Calculated properties

Within r²SCAN, Mg1 O6 P2 [C2/c] is found to have a mean atomic volume of 11 Å3/atom. ordered Sc0.25Al0.75N [Cm] was studied in r²SCAN, where its mean atomic volume equals 11 Å3/atom.